Calculated properties

* GaMo4Te4Se4 in F-43m, neutral Ga vacancy, Ga-rich: r2SCAN formation enthalpy 1.6 eV
* WLu6O12 in R-3, #148, Zr atom occupying a Lu lattice site (Zr(Lu)): r2SCAN with HSE06 band edges (remark: further charges may be stable) zero-phonon line for hole capture in charge state 0 3.22 eV, relaxation energy for hole capture in charge state 0 0.94 eV, average vibrational quantum for hole capture by a center of charge 0 69 meV, lower limit on the Huang–Rhys factor for hole capture by a center of charge 0 13.7, classical nonradiative hole-trapping barrier (defect charge 0 before capture) 1.37 eV, luminescence band maximum for radiative capture of a hole by the defect with charge 0 2.27 eV
* Ba2Ir3PdSb4 in P-4m2, (101) surface, ending in half a plane of Ba over IrSb: r2SCAN electron work function 2.6 eV
* wurtzite AlN in P6_3mc, #186, C atom occupying a N lattice site next to a vacancy on the N sublattice (C(N)–V(N)): HSE06 acceptor ionization energy (0/−1) 4.68 eV, transition level ε(0/−1) measured down from the CBM 0.92 eV, transition level ε(−1/−2) measured from the VBM 5.18 eV, transition level ε(−1/−2) measured down from the CBM 0.42 eV
* scheelite-type MoCaO4 in I4_1/a, #88, C atom occupying an O lattice site (C(O)): HSE06 (remark: further charges may be stable) transition level ε(+4/+3) measured from the VBM 2.36 eV, transition level ε(+4/+3) measured down from the CBM 2.70 eV, transition level ε(+3/+2) measured from the VBM 2.52 eV, transition level ε(+3/+2) measured down from the CBM 2.54 eV, transition level ε(+2/+1) measured from the VBM 3.09 eV, transition level ε(+2/+1) measured down from the CBM 1.97 eV
* Al2BiS4 in P4/nnc, #126, O atom occupying a S lattice site (O(S)), in the growth environment that most promotes this defect: r2SCAN with HSE06 band edges (remark: further charges may be stable) defect formation energy E^f for a mid-gap Fermi level 1.12 eV
* HoAsO4 in I41/amd, O vacancy, in the growth that favours it most: r2SCAN with HSE06 band edges (remark: further charges may be stable) defect formation energy at the valence band maximum (q = +2) -3.59 eV, defect formation energy at the valence band maximum (q = +1) -1.30 eV, defect formation energy at the valence band maximum (q = 0) 0.58 eV
* delafossite AgLuO2 in R-3m, #166, (0001)-oriented surface, terminated by a half layer of Ag, with O beneath, from the bulk band edges: HSE06 VBM depth below vacuum 4.6 eV
* SnAgY in P6_3mc, #186, (10-12)-oriented surface, Ag-terminated, with Sn and 2 Y beneath and, on the other side, Sn-terminated, with Ag and 2 Y beneath: r2SCAN average surface formation energy 1.12 J/m², mean tensile surface stress averaged over in-plane directions 0.9 N/m
* Si-I, Au on a lattice site next to a Li interstitial defect (Au(Si)–Li(i)): r2SCAN transition level ε(+1/0) measured from the VBM 0.11 eV, acceptor ionization energy (0/−1) 0.55 eV, transition level ε(−1/−2) measured from the VBM 0.90 eV
* Y2.167Sc3.833WO12 in R-3, #148, randomly substituted solid solution: r2SCAN formation energy -3.6 eV/atom
* rhombohedral AlLaO3, C diffusing interstitially, +4 charge state: HSE06 (0 0 1) in-plane migration barrier 1.85 eV
* Sn2AgYS4 in P2/m, #10, (10-1)-oriented surface, terminated by a half layer of AgSn, with S beneath, from the bulk band edges: HSE06 conduction band minimum below the vacuum level 3.8 eV
* BaSr3O4 in Cmmm, O vacancy, site 4h at 0.26 0 0.5: r2SCAN with HSE06 band edges (remark: further charges may be stable) transition level ε(+2/+1) measured from the VBM 2.43 eV, transition level ε(+2/+1) measured down from the CBM 1.74 eV, transition level ε(+1/0) measured from the VBM 4.00 eV, donor ionization energy (+1/0) 0.17 eV
* In2SrBa2O6 in I4/mmm, #139, (001)-oriented surface, O-terminated, with Ba beneath: r2SCAN specific surface energy 0.7 J/m²
* PdHo2BaO5 in P4/mbm, #127, (110)-oriented surface, terminated by a half layer of Ba2O2, with Ho beneath: r2SCAN (remark: 4f levels left out) occupied surface-state level above the bulk VBM 0.22 eV, unoccupied surface-state depth (E_c − E_ss) 0.16 eV, isotropic part of the surface stress tensor (positive for tension) 1.3 N/m
* Bi3SbS6 in P2_1/m, #11, vacancy on the S sublattice (V(S)), 2e (0.75, 0.25, 0.2): r2SCAN+rVV10 with HSE06 band edges (remark: further charges may be stable) emission bandwidth at room temperature for hole capture by a center of charge 0 0.36 eV
* Hg3Zr in Pm-3m, #221, (110)-oriented surface, terminated by 2 Hg, with ZrHg beneath: r2SCAN electron work function 4.1 eV
* SnMgAsP in I2_12_12_1, #24, H interstitial defect (H(i)), in the growth environment that most promotes this defect: r2SCAN+rVV10 with HSE06 band edges defect formation energy E^f for a mid-gap Fermi level 1.32 eV
* monoclinic InSe, (001)-oriented surface, Se-terminated, with In beneath: r2SCAN+rVV10 outward shift δz of outer Se atoms with respect to mid-slab 0.04 Å
* NbKS2 in P6_3/mmc, #194, As atom occupying a S lattice site (As(S)), in the growth environment that most promotes this defect: r2SCAN with HSE06 band edges defect formation energy E^f for a mid-gap Fermi level 0.69 eV
* ordered Hf0.5Zr0.5O2 in Pc, #7, Al atom occupying a Hf lattice site next to a La atom occupying a Zr lattice site (Al(Hf)–La(Zr)), ordered mixed crystal: HSE06 (remark: Al_Hf–La_Zr can rearrange into a lower defect; shallow levels aren't counted) lowest stable charge state q_min -2 e
* Sm2O2CN2 in P-3m1, #164, Sm self-interstitial (Sm(i)), in the growth environment that most promotes this defect: r2SCAN with HSE06 band edges (remark: further charges may be stable) defect formation energy E^f for a mid-gap Fermi level 4.05 eV
* BaGeSiS4 in P2_1/m, #11, F atom occupying a S lattice site (F(S)), Wyckoff 4f, x = 0.29, y = 0.5, z = 0.59: HSE06 transition level ε(+1/−1) measured from the VBM 2.10 eV, transition level ε(+1/−1) measured down from the CBM 1.29 eV